Q: What does CCSD(T)//ωB97X-D3(BJ) give for the bimolecular oxidative-addition reaction between RhCl3(g) and HF(g) producing RhHCl3F(g) (remark: the same calculation in ωB97M-V missed its lab check on transition metals' reaction enthalpies; a ground state's spin is unsure; a species has a lower, rearranged form)?
A: The ΔH_r(T = 298 K) is 144.8 kJ/mol.

Q: What does r2SCAN-D4//ωB97X-D3(BJ) give for the gas-phase ligand exchange ScBr3 + SiH2Cl2 → ScHBr2 + SiHBrCl2 (remark: not checked against measurements)?
A: The ΔH_r(T = 298 K) is 141.1 kJ/mol.